rev-vdW-DF2 run on bare TiN(100), ordered monolayer of the phosphonic acid C18H39O3P (R-PO(OH)2 → RPO3* + H2, R = octadecyl) (remark: not checked against measurements; a small difference, which magnifies errors) finished: differential reaction energy per molecule from 3.20 to 3.74 molecules/nm² (negative = favorable) = -2.3 eV
optB88-vdW on rev-vdW-DF2 geometries run on bare Au(111) surface, ordered monolayer of the thiol C7H8S (R-SH → RS* + ½ H2, R = benzyl) (remark: not checked against measurements; without the metal adatoms that real thiolates bind; without the herringbone reconstruction; a small difference, which magnifies errors) finished: differential reaction energy per molecule from 3.43 to 3.92 molecules/nm² (negative = favorable) = -1.0 eV, differential reaction energy per molecule from 3.92 to 4.58 molecules/nm² (negative = favorable) = -1.6 eV
r2SCAN+rVV10 run on a-Al2O3 with a surface OH coverage of 7.2 per nm², inhibitor layer of (diethylamino)trimethylsilane (bound by SiMe3(NEt2) + H* → SiC3H9* + C4H11N), lateral cell area: 1.11 nm² (remark: this method missed its lab check on layers' densities and losses; one patch of a glass that a learned potential made; the slab has a lower form; this layer may not form) finished: reaction energy per added molecule from 0 to 0.9 per nm² = -1.15 eV, reaction energy per added molecule from 0.9 to 1.8 per nm² = -1.18 eV, reaction energy per added molecule from 1.8 to 2.7 per nm² = -1.02 eV, reaction energy per added molecule from 2.7 to 3.6 per nm² = -0.37 eV
rev-vdW-DF2 run on bare Cu(100) surface, ordered monolayer of the carboxylic acid C7H6O2 (R-COOH → RCOO* + ½ H2, R = phenyl) (remark: not checked against measurements; a small difference, which magnifies errors) finished: differential reaction energy per molecule from 3.94 to 4.51 molecules/nm² (negative = favorable) = -1.3 eV, differential reaction energy per molecule from 4.51 to 5.26 molecules/nm² (negative = favorable) = -1.1 eV
rev-vdW-DF2//r2SCAN+rVV10 run on a-SiO2 with a surface OH coverage of 4.1 per nm², inhibitor layer of dichlorodimethylsilane (bound by SiMe2Cl2 + H* → SiC2H6Cl* + HCl), lateral cell area: 1.45 nm² (remark: r2SCAN+rVV10 missed its lab check on layers' densities and losses; one patch of a glass that a learned potential made; the slab has a lower form; this layer may not form) finished: reaction energy per added molecule from 0 to 0.7 per nm² = -0.55 eV, reaction energy per added molecule from 0.7 to 1.4 per nm² = -0.26 eV, reaction energy per added molecule from 1.4 to 2.1 per nm² = -0.26 eV, reaction energy per added molecule from 2.1 to 2.8 per nm² = -0.05 eV, reaction energy per added molecule from 2.8 to 3.4 per nm² = 0.30 eV
r2SCAN+rVV10 on rev-vdW-DF2 geometries run on bare (-111)-oriented monoclinic HfO2 surface, ordered monolayer of the thiol C7H8S (R-SH → RS* + H*, R = benzyl, H* on a surface anion) (remark: not checked against measurements; a small difference, which magnifies errors; at one density or more, protons moved, so the layer isn't quite the equation's product) finished: differential reaction energy per molecule from 2.29 to 4.58 molecules/nm² (negative = favorable) = -1.2 eV
HSE06-D3(BJ)//r2SCAN+rVV10 run on native oxide of Co metal (wurtzite CoO(0001) model, 5.7 bridging OH groups per nm²), inhibitor layer of acetic acid (bound by AcOH + OH* → C2H3O2* + H2O), lateral cell area: 1.40 nm² (remark: r2SCAN+rVV10 missed its lab check on layers' densities and losses) finished: reaction energy per added molecule from 4.3 to 5 per nm² = -1.01 eV, reaction energy per added molecule from 5 to 5.7 per nm² = -0.93 eV
r2SCAN+rVV10 run on clean Mo(110) surface, inhibitor layer of butylphosphonic acid (bound by BuPO3H2 → PC4H10O3* + ½ H2), lateral cell area: 1.54 nm² (remark: this method missed its lab check on layers' densities and losses) finished: reaction energy per added molecule from 3.9 to 4.6 per nm² = -3.22 eV, reaction energy per added molecule from 4.6 to 5.2 per nm² = -2.06 eV, reaction energy per added molecule from 5.2 to 5.9 per nm² = -1.24 eV
RPBE//r2SCAN+rVV10 run on bare C54-TiSi2(001), inhibitor layer of pyridine (bound by pyridine → C5H4N* + H*), 1.57 nm² cell (remark: r2SCAN+rVV10 missed its lab check on layers' densities and losses; the slab has a lower form) finished: reaction energy per added molecule from 0 to 0.6 per nm² = 0.00 eV, reaction energy per added molecule from 0.6 to 1.3 per nm² = -0.75 eV, reaction energy per added molecule from 1.3 to 1.9 per nm² = -0.26 eV, reaction energy per added molecule from 1.9 to 2.6 per nm² = 0.16 eV, reaction energy per added molecule from 2.6 to 3.2 per nm² = 0.17 eV, reaction energy per added molecule from 3.2 to 3.8 per nm² = 0.79 eV
BEEF-vdW on rev-vdW-DF2 geometries run on bare (-111)-oriented monoclinic ZrO2 surface, ordered monolayer of the amine C12H27N (R-NH2 → RNH2*, R = dodecyl) (remark: not checked against measurements; a small difference, which magnifies errors) finished: differential reaction energy per molecule from 2.25 to 4.51 molecules/nm² (negative = favorable) = -0.8 eV
rev-vdW-DF2 run on bare Cu2O(111), ordered monolayer of the carboxylic acid C11H5F17O2 (R-COOH → RCOO* + H*, R = 1H,1H,2H,2H-perfluorodecyl, H* on a surface anion) (remark: not checked against measurements; a non-stoichiometric surface may be more stable; a small difference, which magnifies errors; at one density or more, protons moved, so the layer isn't quite the equation's product; at one density or more, includes a rearrangement of the surface; at one density or more, the reference surface relaxed to a lower form) finished: differential reaction energy per molecule from 1.61 to 2.15 molecules/nm² (negative = favorable) = -2.1 eV
r2SCAN+rVV10 on rev-vdW-DF2 geometries run on bare Ru(0001) surface, ordered monolayer of the thiol C11H25NS (R-SH → RS* + ½ H2, R = 11-aminoundecyl) (remark: not checked against measurements; a small difference, which magnifies errors) finished: differential reaction energy per molecule from 3.97 to 4.54 molecules/nm² (negative = favorable) = -3.1 eV, differential reaction energy per molecule from 4.54 to 5.29 molecules/nm² (negative = favorable) = -2.8 eV
BEEF-vdW on rev-vdW-DF2 geometries run on bare Ag(111) surface, ordered monolayer of the thiol C8H18S (R-SH → RS* + ½ H2, R = octyl) (remark: not checked against measurements; without the metal adatoms that real thiolates bind; a small difference, which magnifies errors) finished: differential reaction energy per molecule from 3.97 to 4.63 molecules/nm² (negative = favorable) = -1.4 eV, differential reaction energy per molecule from 4.63 to 5.56 molecules/nm² (negative = favorable) = -0.4 eV
r2SCAN+rVV10 run on a-InGaZnO4 with a surface OH coverage of 6.9 per nm², inhibitor layer of butanethiol (bound by BuSH + OH* → C4H9S* + H2O), lateral cell area: 1.16 nm² (remark: this method missed its lab check on layers' densities and losses; one patch of a glass that a learned potential made; the slab has a lower form) finished: reaction energy per added molecule from 5.2 to 6 per nm² = 0.42 eV
optB88-vdW//r2SCAN+rVV10 run on hydroxylated rutile SnO2(110), with 4.7 terminal OH and 4.7 bridging OH per nm², inhibitor layer of butanethiol (bound by BuSH + OH* → C4H9S* + H2O), 1.29 nm² cell (remark: r2SCAN+rVV10 missed its lab check on layers' densities and losses; this layer may not form) finished: reaction energy per added molecule from 0 to 0.8 per nm² = -0.37 eV, reaction energy per added molecule from 0.8 to 1.6 per nm² = -0.45 eV, reaction energy per added molecule from 1.6 to 2.3 per nm² = -0.32 eV, reaction energy per added molecule from 2.3 to 3.1 per nm² = -0.28 eV, reaction energy per added molecule from 3.1 to 3.9 per nm² = 0.39 eV
rev-vdW-DF2 run on bare rutile TiO2(110), ordered monolayer of the thiol C8H18S (R-SH → RS* + H*, R = octyl, H* on a surface anion) (remark: not checked against measurements; sensitive to the slab's thickness; a small difference, which magnifies errors; at one density or more, not every molecule is bonded to the surface; at one density or more, protons moved, so the layer isn't quite the equation's product) finished: differential reaction energy per molecule from 3.49 to 5.23 molecules/nm² (negative = favorable) = -0.8 eV
rev-vdW-DF2 run on bare Co(0001) surface, ordered monolayer of the phosphonic acid C2H7O3P (R-PO(OH)2 → RPO3H* + ½ H2, R = ethyl) (remark: not checked against measurements; a small difference, which magnifies errors) finished: differential reaction energy per molecule from 3.17 to 3.81 molecules/nm² (negative = favorable) = -2.0 eV, differential reaction energy per molecule from 3.81 to 4.76 molecules/nm² (negative = favorable) = -2.1 eV
optB88-vdW on rev-vdW-DF2 geometries run on bare W(110) surface, ordered monolayer of the thiol C12H23F3S (R-SH → RS* + ½ H2, R = 12,12,12-trifluorododecyl) (remark: not checked against measurements; a small difference, which magnifies errors) finished: differential reaction energy per molecule from 3.54 to 4.04 molecules/nm² (negative = favorable) = -3.7 eV, differential reaction energy per molecule from 4.04 to 4.72 molecules/nm² (negative = favorable) = -3.8 eV
optB88-vdW//r2SCAN+rVV10 run on amorphous MoO3 slab with a surface OH density of 4.1 per nm², modeling the native oxide on molybdenum, inhibitor layer of trimethoxy(propyl)silane (bound by Si(nPr)(OMe)3 → SiC5H13O2* + CH3O*), lateral cell area: 1.46 nm² (remark: r2SCAN+rVV10 missed its lab check on layers' densities and losses; not fully relaxed; one patch of a glass that a learned potential made; the reference surface relaxed to a lower form) finished: reaction energy per added molecule from 0.7 to 1.4 per nm² = -1.39 eV, reaction energy per added molecule from 1.4 to 2 per nm² = -0.55 eV
rev-vdW-DF2//r2SCAN+rVV10 run on OH/H-terminated Si(100)-(2×1) (one of each per dimer, all OH on the same side of the dimer row), inhibitor layer of aniline (bound by aniline → C6H6N* + H*, opening a bond of the surface), lateral cell area: 1.18 nm² (remark: r2SCAN+rVV10 missed its lab check on layers' densities and losses; this layer may not form) finished: reaction energy per added molecule from 0 to 0.8 per nm² = -0.73 eV, reaction energy per added molecule from 0.8 to 1.7 per nm² = -0.89 eV, reaction energy per added molecule from 1.7 to 2.5 per nm² = -0.55 eV, reaction energy per added molecule from 2.5 to 3.4 per nm² = 0.44 eV
BEEF-vdW on rev-vdW-DF2 geometries run on bare (001)-oriented monoclinic WO3 surface, ordered monolayer of the thiol C10H5F17S (R-SH → RS* + H*, R = 1H,1H,2H,2H-perfluorodecyl, H* on a surface anion) (remark: not checked against measurements; a small difference, which magnifies errors; at one density or more, protons moved, so the layer isn't quite the equation's product) finished: differential reaction energy per molecule from 1.84 to 3.69 molecules/nm² (negative = favorable) = -1.5 eV
rev-vdW-DF2//r2SCAN+rVV10 run on clean Pt(111) surface, inhibitor layer of bis(dimethylamino)dimethylsilane (bound by SiMe2(NMe2)2 → SiC6H17N2* + ½ H2), lateral cell area: 1.67 nm² (remark: r2SCAN+rVV10 missed its lab check on layers' densities and losses) finished: reaction energy per added molecule from 0 to 0.6 per nm² = -1.73 eV
rev-vdW-DF2//r2SCAN+rVV10 run on bare CoSi2(111), ending in a Si-Co-Si trilayer, inhibitor layer of (dimethylamino)trimethylsilane (bound by SiMe3(NMe2) → SiC5H14N* + H*), 1.10 nm² cell (remark: r2SCAN+rVV10 missed its lab check on layers' densities and losses) finished: reaction energy per added molecule from 0 to 0.9 per nm² = -0.90 eV, reaction energy per added molecule from 0.9 to 1.8 per nm² = -0.73 eV, reaction energy per added molecule from 1.8 to 2.7 per nm² = -0.42 eV, reaction energy per added molecule from 2.7 to 3.6 per nm² = 0.92 eV
optB88-vdW on rev-vdW-DF2 geometries run on bare Ta(110), ordered monolayer of the thiol C2H6S (R-SH → RS* + ½ H2, R = ethyl) (remark: not checked against measurements; a small difference, which magnifies errors) finished: differential reaction energy per molecule from 3.72 to 4.35 molecules/nm² (negative = favorable) = -2.4 eV, differential reaction energy per molecule from 4.35 to 5.21 molecules/nm² (negative = favorable) = -2.1 eV